Calculated properties

| crystal | space group | system | method | calculated band gap [eV] |
|---|---|---|---|---|
| tetragonal HfRhPtIn(100) surface | I-4m2 | film 4.2 angstroms in thickness | HSE06 | 0.00 |